Simulation summary

Compound & Symmetry & Case & Method & Remark & Result \\
\hline
Mg$_5$PtZn$_4$ & P4/mmm, tetragonal & aluminum dopant on a magnesium site ($\mathrm{Al_{Mg}}$) (next to 6 Mg and 8 Zn), on 1 of 20 sublattice sites & r2SCAN meta-GGA & doubtful: the k-mesh, or the interpolation on it, may be too coarse & lattice constant a 3.225 Å; lattice constant c 16.22 Å \\
(11-20)-oriented RbMgIrCl$_6$ surface & P312, trigonal & thickness t = 6.3 Å & HSE06 hybrid DFT & - & mean distance to the nearest neighbour 2.391 Å; distance between the film's outermost nuclei 5.905 Å; shortest distance between two atoms 2.245 Å \\
Rb$_2$MgMnF$_6$ & P4/mmm, tetragonal & silver dopant on a magnesium site ($\mathrm{Ag_{Mg}}$), on 1 of 4 sublattice sites & HSE06 hybrid DFT & not the ground state & calculated widest gap near the Fermi level 4.037 eV; calculated gap between filled and empty levels 0.000 eV; net spin moment of the cell 19 μB; largest spin moment on one atom 4.169 μB \\
Sr$_2$PdGa$_{10}$ & I4/mmm, tetragonal & potassium dopant on a strontium site ($\mathrm{K_{Sr}}$), on 1 of 4 sublattice sites & DFT (PBEsol) & doubtful: it relaxed to a cell whose proportions differ from the given one's by over 8% & density of states within about 0.4 eV of the Fermi level 0.294 states/eV per atom \\
(001)-oriented ZrTiSn surface & P4/nmm, tetragonal & thickness t = 7.7 Å & HSE06 hybrid DFT & - & density of states within about 0.2 eV of the Fermi level 0.486 states/eV per atom \\
CuSO$_4$ & P-42c, tetragonal & neutral oxygen interstitial ($\mathrm{O_{i}}$), relative to the pure elements, supercell of 24 atoms & r2SCAN meta-GGA & doubtful: it includes the strain energy of another functional's geometry & defect formation energy 0.63 eV \\
(11-20)-oriented SrPtO$_3$ surface & R-3, rhombohedral & thickness t = 11.1 Å & DFT (PBEsol) & - & calculated band gap 0.56 eV \\
YInSe2 & R-3m & neutral Se vacancy, 28-atom cell, from the pure elements & SevenNet-0 (machine-learned potential) & - & defect formation energy 2.79 eV \\
Mg$_3$Pd & P6$_3$cm, hexagonal & neutral magnesium on the palladium site ($\mathrm{Mg_{Pd}}$), calculated in a cell of 24 atoms & HSE06 hybrid DFT & - & density of states within about 0.4 eV of the Fermi level 0.347 states/eV per atom \\
(100)-oriented PtNi$_2$ surface & C2/m, monoclinic & thickness t = 11.6 Å & N12 & - & work function 4.48 eV \\
(110)-oriented CsInBr$_3$ surface & Fm-3m, cubic & thickness t = 12.1 Å & HISS & doubtful: it includes the strain energy of another functional's geometry & surface energy 0.11 J/m2 \\
(100)-oriented Ta$_4$W$_4$Mo$_3$ surface & C2/m, monoclinic & thickness t = 14.3 Å & DFT (PBEsol) & - & surface energy 3.43 J/m2 \\
GdAl$_2$Si$_2$ & P-3m1, trigonal & neutral aluminum monovacancy ($\mathrm{V_{Al}}$), calculated in a cell of 30 atoms & DFT (PBEsol) & - & mean outward shift of the defect site's first shell of neighbours -0.002 Å; largest shift of a host atom 0.147 Å \\
(100)-oriented Y$_2$Sc$_2$AlN$_5$ surface & C2/m, monoclinic & thickness t = 14.1 Å & r2SCAN+SOC & - & surface energy 3.01 J/m2 \\
VPt$_2$S$_4$Te$_2$ & C2/m, monoclinic & atomically thin sheet, 2-layer & r2SCAN meta-GGA & doubtful & spin polarisation near the Fermi level 68.47 % \\
La$_3$FeO$_6$ & Cmc2$_1$, orthorhombic & nitrogen dopant on an oxygen site ($\mathrm{N_{O}}$) (site 3 of 4), x_N = 8.33% & DFT (PBEsol) & - & net spin moment of the cell 9 μB; largest spin moment on one atom 3.738 μB \\
wurtzite-derived Mg$_2$PN$_3$ & - & selenium dopant on a phosphorus site ($\mathrm{Se_{P}}$), on 1 of 6 sublattice sites & rev-vdW-DF2+U & - & net spin moment of the cell 0.999 μB; largest spin moment on one atom 0.306 μB \\
(110)-oriented Cs$_2$Zn$_2$STe$_2$ surface & C2/m, monoclinic & thickness t = 12.4 Å & PET-OMat-S (machine-learned potential) & - & surface energy 0.12 J/m2 \\
Zn$_2$Si$_2$P$_3$As & C2, monoclinic & tin dopant on an arsenic site ($\mathrm{Sn_{As}}$), on 1 of 4 sublattice sites & DFT (PBEsol) & doubtful & net spin moment of the cell 0.101 μB; largest spin moment on one atom 0.026 μB \\
LiH$_2$SeI & Pmma, orthorhombic & - & DD-RSH-CAM & - & calculated widest gap near the Fermi level 5.343 eV; calculated gap between filled and empty levels 5.343 eV \\
Sc2Co3RhSn2 & Fmmm & - & HSE06 hybrid DFT & - & density of states within about 0.4 eV of the Fermi level 0.269 states/eV per atom; spin polarisation near the Fermi level 8.82 %; shear modulus (Hill average) 69.90 GPa; Young's modulus (Hill average) 171.9 GPa; largest spin moment on one atom 1.471 μB; energy of mixing from ScCo2Sn and ScRh2Sn in the P4/mmm structure -36.65 meV/atom \\
RbGeFBr$_2$ & P2$_1$/m, monoclinic & bismuth dopant on a germanium site ($\mathrm{Bi_{Ge}}$), on 1 of 6 sublattice sites & r2SCAN meta-GGA & - & net spin moment of the cell 1 μB; largest spin moment on one atom 0.137 μB \\
MoReS$_3$Te & Pmn2$_1$, orthorhombic & - & r2SCAN+D3(BJ)-ATM & - & density of states within about 0.4 eV of the Fermi level 0.592 states/eV per atom \\
Ta$_4$Nb$_2$C$_3$ & P31m, trigonal & neutral niobium monovacancy ($\mathrm{V_{Nb}}$), calculated in a cell of 27 atoms & HSE06 hybrid DFT & - & density of states within about 0.4 eV of the Fermi level 0.308 states/eV per atom \\
SnTiO3 & - & sheet & HSE06 hybrid DFT & - & ionization energy 6.05 eV \\
Y6ScInN8 & P2/m & - & CAM-B3LYP & - & calculated widest gap near the Fermi level 4.335 eV; calculated gap between filled and empty levels 4.335 eV \\
Au$_2$HgO$_4$ & I4$_1$/a, tetragonal & - & DFT (PBEsol) & - & hole mass (harmonic mean over directions) 2.202 m_e \\
Zr$_2$Co$_3$Al & P6$_3$/mmc, hexagonal & - & r2SCAN+rVV10 & - & volume 14.0 Å³/atom \\
Mo$_2$W$_6$Cr & Immm, orthorhombic & - & PET-OMat-S (machine-learned potential) & - & transverse speed of sound in a polycrystal 2.862 km/s; elastic Debye temperature 380.7 K \\
SnGe5Si2 & Pmm2 & Sb substituting for Sn, 1 in 4 & HSE06 hybrid DFT & - & calculated widest gap near the Fermi level 0.539 eV; calculated gap between filled and empty levels 0.000 eV \\
HfPtSe$_2$Te$_2$ & - & neutral platinum on the hafnium site ($\mathrm{Pt_{Hf}}$) in a sheet, calculated in a cell of 36 atoms & HSE03 & - & calculated widest gap near the Fermi level 0.703 eV; calculated gap between filled and empty levels 0.703 eV \\
(110)-oriented W$_2$MoGe$_3$Si$_3$ surface & I4mm, tetragonal & thickness t = 4.6 Å & DFT (PBEsol) & - & density of states within about 0.2 eV of the Fermi level 0.746 states/eV per atom \\